First-principles data

r2SCAN+rVV10 gives erbium-doped wurtzite AlN (16.7% of cation sites) (fully relaxed Al₄₀Er₈N₄₈ supercell, one special quasi-random structure) an ECN of Al of 4.0, a mean bond length around Al of 1.906 Å, an ECN of Er of 4.0, a mean bond length around Er of 2.189 Å, an ECN of N of 3.7 and a mean bond length around N of 1.923 Å.
r2SCAN+rVV10 gives rock salt Al0.67Sc0.33N with compensating vacancies on 2.08% of the cation sites and compensating vacancies on 2.08% of the N sites (fully relaxed Al₃₁Sc₁₆N₄₇ supercell, one special quasi-random structure) an ECN of Al of 5.5, a mean bond length around Al of 2.050 Å, an ECN of Sc of 5.8, a mean bond length around Sc of 2.166 Å, an ECN of N of 5.6 and a mean bond length around N of 2.085 Å.
r2SCAN+rVV10 gives zinc blende Al0.75Sc0.25N with P on 8.33% of the anion sites (fully relaxed Al₃₆Sc₁₂P₄N₄₄ supercell, one special quasi-random structure) an ECN of Al of 3.7, a mean bond length around Al of 1.916 Å, an ECN of Sc of 3.9, a mean bond length around Sc of 2.095 Å, an ECN of N of 3.8 and a mean bond length around N of 1.938 Å.
r2SCAN+rVV10 predicts that Hf₀.₅Zr₀.₅O₂ in the tetragonal P42/nmc structure with Al replacing 6.25% of the cations, charge-balanced by vacancies on 1.56% of the O sites (in-plane cell vectors of the polar phase's (001) plane scaled by -2% biaxial strain, own orientation of lowest energy, one special quasi-random Hf₁₅Zr₁₅Al₂O₆₃ cell) has an ECN of Al of 4.0, a mean bond length around Al of 1.816 Å, an ECN of Hf of 6.5, a mean bond length around Hf of 2.118 Å, an ECN of Zr of 6.7 and a mean bond length around Zr of 2.138 Å.